According to r²SCAN, Ga3CuIr4Y2 (No. 115) has a heat of formation of -0.69 eV atom⁻¹. At the HSE level, CsSn2Cl5 (I4/mcm) shows a calculated band gap of 3.84 eV.